crystal; symmetry; system; functional; result
In5GaP6; Pm; -3% uniaxial strain along [010]; LDA; mean atomic volume 23.6 A^3/atom
MnSiS3; -; sheet; LDA; calculated band gap Eg 0.00 eV